First-principles data

- (H3O)2(NO2)(NO3)3 (P2_1, monoclinic): derived from HSE06, and from the study of self-trapping (r2SCAN+rVV10, with the carrier's self-interaction removed), with any spin-orbit correction calculated separation of the self-trapped hole level from the CBM (any SOC correction included in the gap) 1.56 eV